Computed values

r2SCAN predicts that Sc3MgCu4 [R-3m] has an E_form of -0.23 eV atom⁻¹.
r2SCAN gives ZrCrAs [P-62m] a bulk modulus of 118 GPa.